## SiC in P63/mmc
r²SCAN results
remark: doubtful: it includes the strain energy of another functional's geometry
E$_{form}$: 0.50 eV atom⁻¹
experimental value: SiC (β, cubic, F-43m): formation enthalpy -65.3 kJ/mol (298 K)

## hexagonal ReMo$_3$S$_8$ in P-6m2
GGA-PBE results
remark: doubtful: it includes the strain energy of another functional's geometry
E$_{form}$: -0.71 eV atom⁻¹

## YSc3In3N7 in I4mm
r²SCAN+rVV10 results
remark: doubtful: it includes the strain energy of another functional's geometry
E$_{form}$: -1.25 eV atom⁻¹

## In2B2N3P in P3m1
PBE+D3(BJ) results
E$_{form}$: 0.29 eV atom⁻¹

## tetragonal PbSiGe$_2$ in P-4m2
GGA-PBEsol results
E$_{form}$: 0.21 eV atom⁻¹

## orthorhombic C$_2$Si in Imm2
r²SCAN results
E$_{form}$: 0.13 eV atom⁻¹

## trigonal TiSiC$_2$ in P3m1
MACE-MPA-0+D3(BJ) (machine-learned potential) results
E$_{form}$: -0.13 eV atom⁻¹

## cubic Co$_4$MoTa in F-43m
SevenNet-l3i5 (machine-learned potential) results
E$_{form}$: -0.19 eV atom⁻¹

## orthorhombic MoWGeSi$_3$ in Amm2
r²SCAN results
E$_{form}$: -0.26 eV atom⁻¹

## tetragonal Ti$_2$Al$_3$N$_3$O$_4$ in I-4m2
GGA-PBEsol results
E$_{form}$: -1.48 eV atom⁻¹

## hexagonal ZrN in P-6m2
MACE-MPA-0 (machine-learned potential) results
E$_{form}$: -1.37 eV atom⁻¹
experimental value: ZrN (Fm-3m): formation enthalpy -87 kcal/mol (298 K)

## rhombohedral ScB$_5$N$_6$ in R32
PBE+D3(BJ) results
E$_{form}$: -0.97 eV atom⁻¹